DFT results

| Compound | Symmetry | Case | Method | Remark | Result |
|---|---|---|---|---|---|
| RuBr₃ (ruthenium(III) bromide) | No. 193 | neutral bromine interstitial, 24-site supercell | DFT (r2SCAN) | - | N(E) within ~0.4 eV of EF 0.583 states/eV per atom |
| ScNbGe | I4/mmm | - | DFT (PBEsol) | - | N(E) within ~0.4 eV of EF 0.853 states/eV per atom |
| Y₃Ag₂Si₄ | No. 12 | antimony substitutional on silicon (next to 2 Ag and 1 Si), site fraction 1/12 | r2SCAN+rVV10+SOC | - | N(E) within ~0.4 eV of EF 0.343 states/eV per atom |
| Heusler ScNi₂Ga | - | - | hybrid DFT (HSE06) | - | N(E) within ~0.4 eV of EF 0.456 states/eV per atom |
| Y₅Hf₃As₈ | No. 166 | phosphorus substitutional on arsenic (next to 3 Hf and 3 Y), site fraction 1/16 | TM | - | N(E) within ~0.4 eV of EF 0.311 states/eV per atom |
| Zr2TiNbN4 | P-6m2 | - | N12 | - | N(E) within ~0.4 eV of EF 0.392 states/eV per atom |
| Bi₂Pd | No. 205 | - | rev-vdW-DF2 | - | N(E) within ~0.4 eV of EF 0.453 states/eV per atom |
| MgRh₆SiAs₃ | No. 187 | neutral magnesium-on-arsenic antisite defect, 33-site supercell | r2SCAN+SOC | - | N(E) within ~0.4 eV of EF 0.426 states/eV per atom |
| RhPt₂In₄ | No. 12 | - | hybrid DFT (HSE06) | - | N(E) within ~0.4 eV of EF 0.347 states/eV per atom |
| TaMo₃S₇Se | No. 156 | neutral vacancy on the selenium sublattice, 48-site supercell | r2SCAN+rVV10 | - | N(E) within ~0.4 eV of EF 0.224 states/eV per atom |
| Fe3Co2Ni7 | Amm2 | - | DFT (PBEsol) | - | N(E) within ~0.4 eV of EF 0.820 states/eV per atom; spin polarization P close to the Fermi level -47.56 %; largest on-site spin moment 2.782 μB |
| WFeIr₂ | No. 123 | - | DFT (r2SCAN) | - | N(E) within ~0.4 eV of EF 0.562 states/eV per atom |
| Sc₂SbTe | No. 123 | - | HSE12s | doubtful | N(E) within ~0.4 eV of EF 0.381 states/eV per atom |
| NbRhPtPd | No. 119 | - | DFT (PBEsol) | - | N(E) within ~0.4 eV of EF 0.695 states/eV per atom |
| TiCu₉In₂ | No. 12 | neutral vacancy on the indium sublattice, 36-site supercell | r2SCAN+rVV10 | - | N(E) within ~0.4 eV of EF 0.499 states/eV per atom |
| FeRuZn₆ | No. 63 | - | DFT (r2SCAN) | not the ground state | N(E) within ~0.4 eV of EF 0.289 states/eV per atom; spin polarization P close to the Fermi level -23.98 %; largest on-site spin moment 2.375 μB; mixing enthalpy with respect to I4/mmm RuZn₃ and I4/mmm FeZn₃ -27.51 meV atom⁻¹ |
| W₂Si | No. 162 | - | AM05 | - | N(E) within ~0.4 eV of EF 0.459 states/eV per atom |
| TiAl3 | I4/mmm | - | optB88-vdW | - | N(E) within ~0.4 eV of EF 0.390 states/eV per atom |
| Mo₁₅Si₂Sb₁₀ | No. 8 | middle pair | DFT (r2SCAN) | - | N(E) within ~0.4 eV of EF 0.517 states/eV per atom; E_int of the pair (< 0 for attraction) -0.104 eV |
| Hf₅IrGa₂ | No. 69 | - | DFT (r2SCAN) | - | N(E) within ~0.4 eV of EF 0.946 states/eV per atom |
| Mo₂V₂S₅Te₃ | No. 8 | antimony substitutional on tellurium (site 3 of 3), site fraction 1/6 | vdW-DF2 | - | N(E) within ~0.4 eV of EF 0.540 states/eV per atom |
| Au₄Ag₃Al | No. 123 | neutral silver-on-gold antisite defect (13-fold site), 32-site supercell | DFT (r2SCAN) | - | N(E) within ~0.4 eV of EF 0.260 states/eV per atom |
| Mg₄Rh₅Zn | No. 123 | - | DFT (PBEsol) | - | N(E) within ~0.4 eV of EF 0.815 states/eV per atom |
| HfAlC2 | P4/mmm | neutral Hf vacancy, 32-atom cell | HISS | - | N(E) within ~0.4 eV of EF 0.447 states/eV per atom |
| enargite-type Cu₃SbS₄ | - | gold substitutional on antimony, site fraction 1/4 | r2SCAN+SOC | - | N(E) within ~0.4 eV of EF 0.386 states/eV per atom |
| ScCoH₃ | No. 63 | neutral hydrogen interstitial, 40-site supercell | HSEsol | - | N(E) within ~0.4 eV of EF 0.097 states/eV per atom; spin polarization P close to the Fermi level 96.65 %; total spin magnetic moment of the cell 9 μB; largest on-site spin moment 1.204 μB |
| MgRh2 | Fd-3m | Ba substituting for Mg, 1 in 8 | LDA+SOC | - | N(E) within ~0.4 eV of EF 0.996 states/eV per atom |
| Rh₂Ni₂AsP | No. 99 | antimony substitutional on arsenic, site fraction 1/4 | MS1 | - | N(E) within ~0.4 eV of EF 0.212 states/eV per atom |
| Zr₂Si (dizirconium silicide) | No. 157 | tin substitutional on silicon (site 1 of 2), site fraction 1/9 | r2SCAN+SOC | - | N(E) within ~0.4 eV of EF 0.710 states/eV per atom |
| delafossite PtCoO₂ | - | silver substitutional on platinum, site fraction 1/7 | DFT (r2SCAN) | doubtful: the average over energy may be far from the value at the Fermi level itself, and can even change the other way | N(E) within ~0.4 eV of EF 0.146 states/eV per atom |
| Ca2ZnNAs | P4/mmm | Sn substituting for As, 1 in 6 | hybrid DFT (HSE06) | - | N(E) within ~0.4 eV of EF 0.112 states/eV per atom |
| CsCuF₃ | No. 140 | neutral vacancy on the copper sublattice, 30-site supercell | DFT (PBEsol) | - | N(E) within ~0.4 eV of EF 0.301 states/eV per atom |